DFT results

Compound & Space group & Theory & Result \\
\hline
Sr-Ag-Pt compound Sr$_{12}$AgPt$_3$ & R$\bar{3}$, No. 148 & MACE-MPA-0 (machine-learned potential) & polycrystalline shear modulus in the Voigt-Reuss-Hill approximation 10.01 GPa; Young's modulus (Voigt–Reuss–Hill average) 25.25 GPa; highest zone-center phonon frequency of the computed cell 136.2 cm^-1; enthalpy of mixing ΔH$_{mix}$ from the R$\bar{3}$c end members Sr$_3$Pt and Sr$_3$Ag -3.968 meV/atom; Poisson's ratio from the Hill-averaged bulk and shear moduli 0.261; polycrystalline longitudinal sound velocity 2.741 km s⁻¹ \\
strontium calcium germanide SrCa$_3$Ge$_2$ & Pmc2$_1$, No. 26 & DFT (PBEsol) & polycrystalline shear modulus in the Voigt-Reuss-Hill approximation 22.47 GPa; Young's modulus (Voigt–Reuss–Hill average) 55.94 GPa; Poisson's ratio from the Hill-averaged bulk and shear moduli 0.245; polycrystalline longitudinal sound velocity 4.392 km s⁻¹; polycrystalline transverse sound velocity 2.554 km s⁻¹ \\
La2Cu2GeSn & P-6m2 & DFT (PBEsol) & polycrystalline shear modulus in the Voigt-Reuss-Hill approximation 44.51 GPa; Young's modulus (Voigt–Reuss–Hill average) 112.4 GPa; elastic stiffness coefficient c$_{11}$ 158.4 GPa; elastic stiffness coefficient c$_{12}$ 58.91 GPa; elastic stiffness coefficient c$_{13}$ 52.92 GPa; elastic stiffness coefficient c$_{33}$ 91.36 GPa \\
calcium tin sulfide CaSn$_2$S$_3$ & I4/mmm, No. 139 & PET-OMAD-S (machine-learned potential) & polycrystalline shear modulus in the Voigt-Reuss-Hill approximation 25.19 GPa; Young's modulus (Voigt–Reuss–Hill average) 66.07 GPa; elastic stiffness coefficient c$_{11}$ 96.98 GPa; elastic stiffness coefficient c$_{12}$ 61.45 GPa; elastic stiffness coefficient c$_{13}$ 17.16 GPa; elastic stiffness coefficient c$_{33}$ 140.1 GPa \\
Li2Y2I5Br3 & Cm & PET-MAD-S 1.6+D3(BJ) (machine-learned potential) & polycrystalline shear modulus in the Voigt-Reuss-Hill approximation 7.97 GPa; Young's modulus (Voigt–Reuss–Hill average) 20.06 GPa; highest zone-center phonon frequency of the computed cell 274.2 cm^-1; enthalpy of mixing ΔH$_{mix}$ from the P2/m end members LiYI$_4$ and LiYBr$_4$ 3.796 meV/atom; Poisson's ratio from the Hill-averaged bulk and shear moduli 0.258 \\
Ni-Ag-Cu compound NiAgCu$_2$ & R$\bar{3}$m, No. 166 & EAM (force field) & polycrystalline shear modulus in the Voigt-Reuss-Hill approximation 29.34 GPa; Young's modulus (Voigt–Reuss–Hill average) 81.11 GPa; elastic stiffness coefficient c$_{11}$ 158.0 GPa; elastic stiffness coefficient c$_{12}$ 90.03 GPa; elastic stiffness coefficient c$_{13}$ 83.81 GPa; elastic stiffness coefficient c$_{33}$ 207.4 GPa \\
Ge1 Hf1 Nb2 Si2 Zr3 & Amm2, No. 38 & PET-MAD-S 1.6 (machine-learned potential) & polycrystalline shear modulus in the Voigt-Reuss-Hill approximation 64.49 GPa; Young's modulus (Voigt–Reuss–Hill average) 166.0 GPa; highest zone-center phonon frequency of the computed cell 376.1 cm^-1; Poisson's ratio from the Hill-averaged bulk and shear moduli 0.287; polycrystalline longitudinal sound velocity 5.340 km s⁻¹; polycrystalline transverse sound velocity 2.919 km s⁻¹ \\
Ca2Mg3Y & P4/mmm & PET-OMat-S (machine-learned potential) & polycrystalline shear modulus in the Voigt-Reuss-Hill approximation 14.81 GPa; Young's modulus (Voigt–Reuss–Hill average) 37.78 GPa; elastic stiffness coefficient c$_{11}$ 36.86 GPa; elastic stiffness coefficient c$_{12}$ 24.65 GPa; elastic stiffness coefficient c$_{13}$ 23.71 GPa; elastic stiffness coefficient c$_{33}$ 34.65 GPa \\
Ag1 Cr2 Cu1 Se8 Sn2 & Imm2, No. 44 & PET-OMat-S (machine-learned potential) & polycrystalline shear modulus in the Voigt-Reuss-Hill approximation 24.51 GPa; Young's modulus (Voigt–Reuss–Hill average) 64.73 GPa; highest zone-center phonon frequency of the computed cell 256.8 cm^-1; enthalpy of mixing ΔH$_{mix}$ from the Imma end members CuCrSnSe$_4$ and AgCrSnSe$_4$ 6.090 meV/atom; Poisson's ratio from the Hill-averaged bulk and shear moduli 0.320; polycrystalline longitudinal sound velocity 4.002 km s⁻¹ \\
As4 Ga2 In6 P1 Sb3 & Fmm2, No. 42 & MACE-MPA-0 (machine-learned potential) & polycrystalline shear modulus in the Voigt-Reuss-Hill approximation 21.09 GPa; Young's modulus (Voigt–Reuss–Hill average) 55.29 GPa; highest zone-center phonon frequency of the computed cell 304.0 cm^-1; enthalpy of mixing ΔH$_{mix}$ from the Pmm2 end members In$_3$GaAs$_2$Sb$_2$ and In$_3$GaAs$_2$P$_2$ 3.266 meV/atom; Poisson's ratio from the Hill-averaged bulk and shear moduli 0.311; empirical Vickers hardness estimate 3.184 GPa \\
zirconium nickel sulfide Zr$_4$NiS$_8$ & C2/m, No. 12 & PET-OMat-S (machine-learned potential) & polycrystalline shear modulus in the Voigt-Reuss-Hill approximation 25.83 GPa; Young's modulus (Voigt–Reuss–Hill average) 66.72 GPa; Poisson's ratio from the Hill-averaged bulk and shear moduli 0.292; polycrystalline longitudinal sound velocity 4.533 km s⁻¹; polycrystalline transverse sound velocity 2.458 km s⁻¹; Debye characteristic temperature from elastic data 299.2 K \\
iron arsenide Fe$_3$As & Pm$\bar{3}$m, No. 221 & MACE-MPA-0 (machine-learned potential) & polycrystalline shear modulus in the Voigt-Reuss-Hill approximation 37.32 GPa; Young's modulus (Voigt–Reuss–Hill average) 101.8 GPa; elastic stiffness coefficient c$_{11}$ 141.1 GPa; elastic stiffness coefficient c$_{12}$ 117.4 GPa; elastic stiffness coefficient c$_{44}$ 76.47 GPa; Poisson's ratio from the Hill-averaged bulk and shear moduli 0.364 \\
hafnium tantalum silicide Hf$_2$TaSi$_2$ & P4/mbm, No. 127 & PET-OMat-S (machine-learned potential) & polycrystalline shear modulus in the Voigt-Reuss-Hill approximation 105.5 GPa; Young's modulus (Voigt–Reuss–Hill average) 261.1 GPa; elastic stiffness coefficient c$_{11}$ 324.0 GPa; elastic stiffness coefficient c$_{12}$ 100.1 GPa; elastic stiffness coefficient c$_{13}$ 107.2 GPa; elastic stiffness coefficient c$_{33}$ 233.0 GPa \\
Ac4 As3 Cd4 O4 P1 & I4mm, No. 107 & SevenNet-0 (machine-learned potential) & polycrystalline shear modulus in the Voigt-Reuss-Hill approximation 29.43 GPa; Young's modulus (Voigt–Reuss–Hill average) 77.90 GPa; highest zone-center phonon frequency of the computed cell 491.7 cm^-1; enthalpy of mixing ΔH$_{mix}$ from the P4/nmm end members AcCdPO and AcCdAsO 2.895 meV/atom; Poisson's ratio from the Hill-averaged bulk and shear moduli 0.324; polycrystalline longitudinal sound velocity 3.789 km s⁻¹ \\
Ca2Hf3O8 & C2/m & MACE-MPA-0 (machine-learned potential) & polycrystalline shear modulus in the Voigt-Reuss-Hill approximation 50.22 GPa; Young's modulus (Voigt–Reuss–Hill average) 132.0 GPa; Poisson's ratio from the Hill-averaged bulk and shear moduli 0.314; polycrystalline longitudinal sound velocity 5.298 km s⁻¹; polycrystalline transverse sound velocity 2.757 km s⁻¹; Debye characteristic temperature from elastic data 377.8 K \\
Zr-Ti-Ag compound ZrTiAg & P4/nmm, No. 129 & PET-OMat-S (machine-learned potential) & polycrystalline shear modulus in the Voigt-Reuss-Hill approximation 32.49 GPa; Young's modulus (Voigt–Reuss–Hill average) 87.81 GPa; elastic stiffness coefficient c$_{11}$ 114.9 GPa; elastic stiffness coefficient c$_{12}$ 96.80 GPa; elastic stiffness coefficient c$_{13}$ 77.58 GPa; elastic stiffness coefficient c$_{33}$ 153.8 GPa \\